* trigonal In4Al2N3As3 (space group P3m1), pressurized to 6 GPa: PBEsol near-Fermi-level density of states (DOS, window half-width ≈ 0.4 eV) 0.141 states/eV per atom
* orthorhombic Sn2VReS8 (space group Imm2): LDA near-Fermi-level density of states (DOS, window half-width ≈ 0.4 eV) 0.220 states/eV per atom
* trigonal In3Al3N5Sb (space group P3m1): PBEsol near-Fermi-level density of states (DOS, window half-width ≈ 0.4 eV) 0.112 states/eV per atom
* trigonal Hf2Ta2S5Se3 (space group P3m1), pressurized to 1.5 GPa: r2SCAN near-Fermi-level density of states (DOS, window half-width ≈ 0.4 eV) 0.328 states/eV per atom
* tetragonal Sr2PtAuGa12 (space group I4/mmm): HSE06 near-Fermi-level density of states (DOS, window half-width ≈ 0.4 eV) 0.236 states/eV per atom
* tetragonal HfScIr2 (space group P4/mmm): HSE06 near-Fermi-level density of states (DOS, window half-width ≈ 0.4 eV) 0.579 states/eV per atom
* orthorhombic U4B3C5 (space group Pmm2), +1.2% strain applied along the [100] axis: SG4 near-Fermi-level density of states (DOS, window half-width ≈ 0.4 eV) 1.173 states/eV per atom
* monoclinic MoSeTe (space group Pm), -1.5% (001) biaxial strain: optB88-vdW near-Fermi-level density of states (DOS, window half-width ≈ 0.4 eV) 0.312 states/eV per atom
* orthorhombic Y2ScZn6Al6 (space group Fmmm), -1.2% strain applied along the [001] axis: HISS near-Fermi-level density of states (DOS, window half-width ≈ 0.4 eV) 0.201 states/eV per atom, energy difference ΔE with respect to the unstrained lattice 1.440 meV/atom, uniaxial tensile stress (negative in compression) -2.121 GPa
* trigonal NbW2MoS8 (space group P3m1): N12 near-Fermi-level density of states (DOS, window half-width ≈ 0.4 eV) 0.202 states/eV per atom
* monoclinic Ag7AuAl2Sb (space group Cm): WC near-Fermi-level density of states (DOS, window half-width ≈ 0.4 eV) 0.295 states/eV per atom
* monoclinic Zr2Ti2Si3GeTe4 (space group Pm): PBEsol near-Fermi-level density of states (DOS, window half-width ≈ 0.4 eV) 0.266 states/eV per atom, relative energy vs. Fmm2 ordering 4.898 meV/atom
* V2Ni12Si7 (space group P-3), on the lattice of Hf2Ni12Si7: HSEsol near-Fermi-level density of states (DOS, window half-width ≈ 0.4 eV) 0.260 states/eV per atom, DOS spin polarization near E_F -40.32 %, maximum spin magnetic moment on a single atom 2.447 μ_B
* Ir5Co (space group C2/m), spins parallel: rev-vdW-DF2 near-Fermi-level density of states (DOS, window half-width ≈ 0.4 eV) 1.194 states/eV per atom, DOS spin polarization near E_F 1.45 %, maximum spin magnetic moment on a single atom 0.822 μ_B
* orthorhombic Ti5CrMn6 (space group Immm): LDA near-Fermi-level density of states (DOS, window half-width ≈ 0.4 eV) 0.958 states/eV per atom
* Ag2C3S3 (space group P-1), on the lattice of Cu2C3S3: BEEF-vdW near-Fermi-level density of states (DOS, window half-width ≈ 0.4 eV) 0.197 states/eV per atom